DFT results

compound; symmetry; system; method; remark; work function [eV]; experimental value
Ni5Si; -; (010) thin film, thickness: approx. 11 Å; HSE12s; doubtful; 3.9; -
Ru2BaO6(11-20); P-31m, #162; thickness t = 10.6 Å; v2-sregTM; -; 5.0; -
ZnBaGe; -; (11-20) thin film, thickness of about 9 Å, with substitution of the outermost Ba by La; PBEsol; -; 3.5; -
Rh2AsSb; P21/c; (001) surface, 5.8 Å film; EV93; -; 4.2; -
MnMoTa2(110); P4/mmm, #123; thickness t = 8.8 Å; r2SCAN; -; 4.6; -
Au5Cu4Ge; P4/mmm; (110) surface, 6.6 Å film; PBEsol; -; 5.1; -
MoV2Nb(110); P4/mmm, #123; thickness t = 6.5 Å; HSE12; -; 4.8; -
CuHf2Si4(001); Cmcm, #63; thickness t = 3.6 Å; LDA; -; 4.5; -
Au4InSnSb2; I4/mmm; (100) surface, 8.5 Å film; optB88-vdW; -; 4.7; -
TaW3Mo8; Immm; (001) surface, 14.2 Å film; r2SCAN; -; 3.9; -
NiCo2AgF8; -; (010) thin film, thickness: approx. 10 Å, indexing: ordered cell; PBEsol; not the ground state; 6.3; -
AgPd2Sc2(100); P4/mbm, #127; thickness t = 14.7 Å; r²SCAN+SOC; -; 3.4; -
Ta3Mo2; I4/mmm; (110) surface, 4.5 Å film; N12; -; 4.3; -
Ir (iridium); R-3m, #166; (11-20) surface plane, thickness t = 10.8 Å; SG4; -; 4.9; Ir (Fm-3m): work function = 5.27 eV (thermionic)
RhPt3; I4/mmm; (100) surface, 7.8 Å film; HSE12s; -; 5.6; -
Pd5Rh(100); Cmmm, #65; thickness t = 7.7 Å; r2SCAN; -; 5.1; -
Cu7Co(010); P21/m, #11; thickness t = 3.7 Å; r2SCAN; doubtful; 4.4; -
Hf4GeC2Bi(11-20); P-6m2, #187; thickness t = 6.7 Å; r2SCAN; -; 3.7; -
BiCuCa(010); Pnma, #62; thickness t = 4.6 Å; PBEsol+D3(BJ); -; 2.7; -
Nb5Ir4Rh; P4/mmm; (101) surface, 5.6 Å film; r2SCAN; -; 4.1; -
Fe3Mn(110); P4/mmm, #123; thickness t = 3.9 Å; PBEsol; -; 4.2; -
NiZrSi(100); Imm2, #44; thickness t = 9.8 Å; HSE06; -; 4.2; -
ScRh2Si2; I4/mmm; (100) surface, 7.9 Å film; MGGAC; -; 4.5; -
Al5Rh4Ti(110); P4/mmm, #123; thickness t = 6.3 Å; HISS; -; 4.5; -
AlPtLa(001); Pnma, #62; thickness t = 15.6 Å; PBEsol; -; 2.8; -
Mo2PtC; P-3m1; (10-10) surface, 7.5 Å film; r²SCAN+SOC; -; 4.3; -
Ni2LaGeN(100); Cmcm, #63; thickness t = 5.5 Å; HSE06; -; 3.9; -
AlMoNbTi(110); P4mm, #99; thickness t = 4.6 Å; r²SCAN+D3(BJ)-ATM+SOC; -; 4.8; -
Ni5PdCo(11-20); R3m, #160; thickness t = 3.8 Å; vdW-DF-C09; -; 4.4; -
In2AuNi2(100); P4/mbm, #127; thickness t = 13.7 Å; BEEF-vdW; -; 4.4; -
Cu4Mg2Ca(100); I4/mcm, #140; thickness t = 7.7 Å; HSE06; -; 3.8; -
NiNbAs(001); Pnma, #62; thickness t = 3.6 Å; r²SCAN+rVV10; -; 4.0; -